DFT results

crystal	space group	method	L* value	color coordinate a*	b*	C*
Nb2Pd3Cu	P4/mmm	r2SCAN meta-GGA	82	2	6	6
rocksalt terbium bismuthide	-	r2SCAN+rVV10	70	0.00	0.00	0.00
Ti2PdAl	Cmmm	r2SCAN meta-GGA	78	0.00	3	3
Pd2AsO6	P42/mnm	r2SCAN meta-GGA	59	-5	-5	7
Pt2HfAl	P63/mmc	r2SCAN meta-GGA	66	8	-4	9
ScGe3	Cmcm	r2SCAN meta-GGA	84	2	4	5
Li5Tl2	R-3m	r2SCAN meta-GGA	82	1	25	25
Ni9Ga2Al	P4/mmm	r2SCAN meta-GGA	86	-3	5	6
YRh2Al9	I41/amd	r2SCAN meta-GGA	82	-1	2	2
Ba3Bi2InO9	P-3m1	r2SCAN meta-GGA	40	-4	-4	5
Ti6Ge2As	P-62m	r2SCAN meta-GGA	74	12	1	12
Ca2ScZrAs4	P2/m	r2SCAN meta-GGA	68	-4	13	14
CaRhGe2	Immm	r2SCAN meta-GGA	75	0.00	5	5
Zr2Rh3Ir3	Pmmm	r2SCAN meta-GGA	77	8	-2	8
Hf2TiAuN	P4/mmm	r2SCAN meta-GGA	76	0.00	-1	1
SrYAl4	F-43m	r2SCAN meta-GGA	82	-6	3	7
AgZnGa	I4mm	r2SCAN meta-GGA	89	0.00	1	1
Co3Pt	C2/m	r2SCAN meta-GGA	84	1	1	2
Ni3AuN	Cmmm	r2SCAN meta-GGA	72	3	2	4
Pd4Au2Bi3	C2/m	r2SCAN meta-GGA	82	1	3	3
MgHfIr2	Fm-3m	r2SCAN meta-GGA	77	15	12	19
Mg3Ru2Ga3	P-62m	r2SCAN meta-GGA	76	2	6	6
Y6Au5Zn	Cmmm	r2SCAN meta-GGA	71	1	6	6
BaCaPdAg	R3m	r2SCAN meta-GGA	76	10	4	10